DFT results

| formula | symmetry | case | theory | remark | result |
|---|---|---|---|---|---|
| Ca2Ag2Al | Immm | - | HSE12s | - | computed band gap 0.00 eV |
| Cd2InGa3O8 | R-3m | - | r²SCAN | without LO-TO splitting | top optical phonon 682 cm-1 |
| Y3AgGa2 | P4/mmm | - | PBEsol | - | elastic constant C33 92.62 GPa; elastic constant C44 48.46 GPa; Poisson's ratio (Hill average) 0.310; longitudinal speed of sound in a polycrystal 4.249 km/s; transverse speed of sound in a polycrystal 2.229 km/s; elastic Debye temperature 263.8 K |
| NaScAg2Cl6 | R3 | -0.75% biaxial strain in the (0001) plane | r²SCAN | without LO-TO splitting | top optical phonon 286 cm-1 |
| CaGeF6 | R-3 | keeping the SrGeF6 lattice | r²SCAN | - | lowest optical phonon at the zone centre (negative if imaginary) 85.65 cm⁻¹; mean electronic relative permittivity 1.936; long-wavelength refractive index (mean over directions) 1.391; birefringence (extraordinary less ordinary index) 0.015 |
| K2RhO2F | P-3m1 | - | PBEsol | - | shear modulus (Hill average) 55.30 GPa; Young's modulus (Hill average) 139.1 GPa; elastic constant C11 194.5 GPa; elastic constant C12 52.77 GPa; elastic constant C13 54.94 GPa |
| Ti2Cu4Ni2B | I4/mmm | - | r²SCAN | - | density 7.424 g/cm³; mean distance to the nearest neighbour 2.114 Å; lattice constant a 5.224 Å; lattice constant c 7.837 Å; mean distance from the Cu site to its first shell of neighbours 1.990 Å |
| Cs2CaH4 | I4/mmm | - | r²SCAN | - | lowest optical phonon at the zone centre (negative if imaginary) 49.44 cm⁻¹; mean electronic relative permittivity 3.022; long-wavelength refractive index (mean over directions) 1.738; birefringence (extraordinary less ordinary index) -0.014 |
| Si5C3Ge2 | I-4m2 | - | PBEsol | - | energy of formation 0.18 eV/atom |
| NiSbO2 | C222_1 | [100] axis strained uniaxially by +1% | r²SCAN | - | net moment 0.26 μB/atom |
| CuPtAl2 | Pmmm | - | r²SCAN+SOC | - | energy of formation -0.61 eV/atom |
| Ga7P2As3Sb2 | R3m | - | HISS | - | computed smallest direct gap 0.598 eV |
| ScIn3BN5 | R3m | - | PET-MAD-S 1.6 (machine-learned potential) | - | energy of formation -0.30 eV/atom |
| RuPtO4 | Cmmm | under 6 GPa | WC | - | volume 10.4 Å³/atom |
| Hf4RhZn | P4/mmm | - | HSE06 | - | volume 19.3 Å³/atom |
| SrLiSb | P-6m2 | - | PBEsol | - | elastic Debye temperature 257.4 K |